Simulation summary

| formula | symmetry | case | method | remark | isotropic ⁹¹Zr HFCC [MHz] |
|---|---|---|---|---|---|
| ZrHfO4 | Pc | complex formed by fluorine incorporated on the oxygen sublattice and scandium incorporated on the hafnium sublattice, polar orthorhombic phase, Hf and Zr in alternate (001) planes, charge -1, spin 1/2, on the O site with 2 Hf and 1 Zr at a mean 2.11 Å, about C1 symmetry, nucleus: Zr with 7 O at 2.02 to 2.30 Å, 3.52 Å from the atom with the most spin | DD-PBE0 on HSE06 geometries | hardly checked against measurements for such a metal; much of the isotropic part may be the PAW potential's error; the isotropic part is numerically unsure by about 3 MHz; the orbital term is left out, and may be large; the isotropic part lacks core polarization | -7.73 |
| monoclinic ZrO2 | P21/c | N on O's site next to Sc on Zr's site, charge +1, spin 1/2, on the O site with 3 Zr at a mean 2.09 Å, about C1 symmetry, nucleus: Zr with 6 O at 2.06 to 2.27 Å and 1 N at 2.25 Å, 2.25 Å from the atom with the most spin | DD-PBE0 on HSE06 geometries | the isotropic part is numerically unsure by about 3 MHz; the isotropic part lacks core polarization | 10.6 |
| corundum (Al2O3) | - | complex formed by zirconium incorporated on the aluminum sublattice and zirconium incorporated on the aluminum sublattice, charge -1, spin 1/2, about Ci symmetry, nucleus: Zr with 6 O at 2.07 to 2.23 Å, part of the defect and with the most spin, mean of 2 alike | PBEsol on HSE06 geometries | hardly checked against measurements for such a metal; much of the isotropic part may be the PAW potential's error; the isotropic part is numerically unsure by about 3 MHz; the orbital term is left out, and may be large; the isotropic part lacks core polarization | 22.2 |
| wurtzite AlN | P63mc | B on Al's site next to Zr on Al's site, charge -1, spin 1, about Cs symmetry, nucleus: Zr with 5 N at 2.13 to 2.60 Å, part of the defect and with the most spin | DFT-HSE06 | hardly checked against measurements for such a metal; sensitive to the k-mesh; much of the isotropic part may be the PAW potential's error; the isotropic part is numerically unsure by about 3 MHz; the orbital term is left out, and may be large; the isotropic part lacks core polarization | 4.64 |
| α-quartz SiO2 | P3_221 | complex formed by sulfur incorporated on the oxygen sublattice and zirconium incorporated on the silicon sublattice, charge +1, spin 1/2, about C1 symmetry, nucleus: Zr with 5 O at 1.90 to 2.57 Å and 1 S at 2.75 Å, part of the defect, 2.75 Å from the atom with the most spin | DFT-HSE06 | the isotropic part is numerically unsure by about 3 MHz; the isotropic part lacks core polarization | 11.2 |
| hexagonal La2O3 | P-3m1 | complex formed by fluorine incorporated on the oxygen sublattice and zirconium incorporated on the lanthanum sublattice, charge +1, spin 1/2, on the O site with 6 La at a mean 2.73 Å, about C1 symmetry, nucleus: Zr with 5 O at 2.06 to 2.16 Å, part of the defect and with the most spin | DFT-HSE06 | hardly checked against measurements for such a metal; much of the isotropic part may be the PAW potential's error; the isotropic part is numerically unsure by about 3 MHz; the orbital term is left out, and may be large; the isotropic part lacks core polarization | -50.9 |
| zircon (ZrSiO4) | - | complex formed by nitrogen incorporated on the oxygen sublattice and an oxygen vacancy, charge +2, spin 1/2, about Cs symmetry, nucleus: Zr with 6 O at 2.01 to 2.22 Å and 1 N at 2.28 Å, 2.28 Å from the atom with the most spin | r2SCAN on HSE06 geometries | the isotropic part is numerically unsure by about 3 MHz; the isotropic part lacks core polarization; in a test radical the isotropic part was over 25% off the all-electron value | 10.8 |
| cubic Y2O3 | Ia-3 | complex formed by zirconium incorporated on the yttrium sublattice and an interstitial hydrogen atom, charge -1, spin 1/2, on the Y site with 6 O at a mean 2.28 Å, about C1 symmetry, nucleus: Zr with 6 O at 2.15 to 2.26 Å, part of the defect and with the most spin | PBEsol on HSE06 geometries | hardly checked against measurements for such a metal; much of the isotropic part may be the PAW potential's error; the isotropic part is numerically unsure by about 3 MHz; the orbital term is left out, and may be large; the isotropic part lacks core polarization | -70.4 |